Calculated properties

WNi$_{5}$Rh$_{2}$ (C2/m, #12)
functional: r²SCAN
mean Bader basin volume (W): 13.1 Å³
mean Bader basin volume (Ni): 10.8 Å³
mean Bader basin volume (Rh): 14.6 Å³

Na3B6O10Br (Pnma)
functional: r²SCAN
mean Bader basin volume (Na): 9.4 Å³
mean Bader basin volume (B): 1.4 Å³
mean Bader basin volume (O): 15.4 Å³
mean Bader basin volume (Br): 46.3 Å³

Cu2O(AsO4) (Pc)
functional: r²SCAN
mean Bader basin volume (Cu): 9.2 Å³
mean Bader basin volume (As): 7.7 Å³
mean Bader basin volume (O): 13.7 Å³

PrPtSn (Pnma, #62)
functional: r²SCAN
mean Bader basin volume (Pr): 20.7 Å³
mean Bader basin volume (Pt): 27.4 Å³
mean Bader basin volume (Sn): 22.6 Å³

Ba$_{7}$TiN$_{6}$ (Pbcn, #60)
functional: r²SCAN
mean Bader basin volume (Ba): 26.5 Å³
mean Bader basin volume (Ti): 8.8 Å³
mean Bader basin volume (N): 19.8 Å³

Sr$_{2}$PdScO$_{6}$ (P2$_{1}$/c, #14)
functional: r²SCAN
mean Bader basin volume (Sr): 15.9 Å³
mean Bader basin volume (Pd): 10.0 Å³
mean Bader basin volume (Sc): 8.0 Å³
mean Bader basin volume (O): 12.8 Å³

TiNb$_{5}$Mo$_{6}$ (Immm, #71)
functional: r²SCAN
mean Bader basin volume (Ti): 10.4 Å³
mean Bader basin volume (Nb): 15.1 Å³
mean Bader basin volume (Mo): 18.7 Å³

EuGd(PO4)2 (I-4m2)
functional: r²SCAN
mean Bader basin volume (Eu): 14.3 Å³
mean Bader basin volume (Gd): 13.8 Å³
mean Bader basin volume (P): 2.8 Å³
mean Bader basin volume (O): 14.6 Å³